barium selenide (BaSe) (No. 221)
functional: r2SCAN+rVV10
shear elastic modulus: 23 GPa
Young's modulus E: 59 GPa

Fe<sub>9</sub>P (No. 194)
functional: DFT-r2SCAN
shear elastic modulus: 51 GPa
Young's modulus E: 138 GPa

Ca3Pm3Tl2ON (P4mm)
functional: r2SCAN+rVV10
shear elastic modulus: 54.3 GPa
Young's modulus E: 130 GPa

WRe2CN (R3m)
functional: DFT-r2SCAN
shear elastic modulus: 240 GPa
Young's modulus E: 603 GPa

NiTh<sub>4</sub>N<sub>4</sub> (No. 139)
functional: DFT-r2SCAN
shear elastic modulus: 81 GPa
Young's modulus E: 209 GPa

Fr6Te2S (I4/mmm)
functional: r2SCAN+rVV10
shear elastic modulus: 4 GPa
Young's modulus E: 11 GPa

MnIrAl (No. 123)
functional: DFT-r2SCAN
shear elastic modulus: 94 GPa
Young's modulus E: 236 GPa

BaTeSe2 (P-421m)
functional: r2SCAN+rVV10
shear elastic modulus: 25 GPa
Young's modulus E: 61 GPa